Calculated properties

formula  symmetry  system  functional  remark  isotropic ⁷³Ge hyperfine constant [MHz]  b(⁷³Ge) (hyperfine tensor with A∥ = a + 2b) [MHz]
diamond-cubic Ge  Fd-3m  Bi on Ge's site next to a vacancy of Ge, at the measured lattice, charge 0, spin 1/2, about Cs symmetry, nucleus: Ge with 3 Ge at 2.44 to 2.45 Å and 1 Bi at 2.76 Å, 4.58 Å from the atom with the most spin, mean of 2 alike  r²SCAN on HSE06 geometries  probably depends on the cell's size; sensitive to the k-mesh; the isotropic part lacks core polarization  -6.85  -2.07